formula	system	theory	min. d(Ti–N), adsorbate Ti to surface N [Å]
TiF4 on clean TiN(100)	coverage 0.86 × 10¹⁴ cm⁻², molecular state	vdW-DF2	1.90